Computed values

Within optB88-vdW//rev-vdW-DF2, the reaction H2* → 2 H* on Ru(0001) precovered with 1.3 PhEt per nm² (1.59 nm² cell, PhEt: ethylbenzene) (remark: the same calculation in rev-vdW-DF2 missed its lab check on clean surfaces' barriers; the clean surface's cell may differ in width) is found to have an energy of the transition state less that on the clean surface, both relative to the gas of 0.06 eV. the reaction H2* → 2 H* on Mo(110) precovered with 1.1 PhEt per nm² (1.75 nm² cell, PhEt: ethylbenzene) was studied in RPBE//rev-vdW-DF2 (remark: the clean surface's cell may differ in width), where its energy of the transition state less that on the clean surface, both relative to the gas equals 0.03 eV.